## monoclinic HfO₂, S incorporated on the O sublattice adjacent to interstitial O
HSE06 hybrid DFT results
remark: S_O–O_i(+6) has rearranged away from the named sites; S_O–O_i(+6) may not be converged; the host may rearrange around S_O(+6); S_O(+6) may not be converged
Eb for (S_O-Oᵢ)•••••• from S_O•••••• + Oᵢ× (positive if bound): 3.33 eV